First-principles data

Q: What does r2SCAN+U give for monoclinic La2TiVO6 (space group P21/c, #14)?
A: The magnetic moment is 0.00 Bohr magnetons per atom.

Task: estimate the r2SCAN result for Zr4Au2C3 (space group P4/mmm).
Answer: ρ_calc 9.53 g/cm3, energy above the convex hull of competing phases 164 meV/atom, energy of cohesion 6.54 eV atom⁻¹ and density of states at the Fermi level 0.30 per eV per atom